Computed values

r2SCAN on HSE06 geometries gives Re on Ga's site in InGaZnO4 in P2/m (Ga and Zn ordered in rows, charge +3, spin 1/2, about Cs symmetry, nucleus: O with 1 Re at 1.79 Å, 1 Ga at 2.07 Å and 1 Zn at 2.22 Å, 1.79 Å from the atom with the most spin, mean of 2 alike) (remark: in a test radical the isotropic part was over 25% off the all-electron value) an isotropic ¹⁷O hyperfine coupling a of -4.83 MHz and an axial ¹⁷O hyperfine coupling b (A∥ = a + 2b) of -5.68 MHz.
r2SCAN+rVV10 predicts that the reaction O-H* + RuO4 → O-RuO3(OH)* on amorphous SiO₂ with 4.1×10¹⁴ OH/cm² (1.45 nm² of surface per supercell) (remark: not checked against measurements; one patch of a glass that a learned potential made; the slab has a lower form) has a reaction energy (from the separated reactants to the adsorbed products) of 0.51 eV.